First-principles data

Task: estimate the PBE+D3(BJ) result for Te substituting for I (next to 3 Pb) in PbSnI4 (R-3m) (6.25% Te).
Answer: lattice parameter a 4.463 Å, lattice parameter c 41.97 Å, mean distance between the dopant and its 3 nearest neighbours 3.107 Å and change in cell volume per atom -2.183 %

Task: estimate the PBE+D3(BJ) result for vanadium replacing Ti in TiZrTe4 (P2/m) (1 in 4).
Answer: lattice parameter a 6.453 Å, lattice constant b 3.780 Å, lattice parameter c 6.548 Å, mean distance between the dopant and its 6 nearest neighbours 2.760 Å and change in cell volume per atom -0.596 %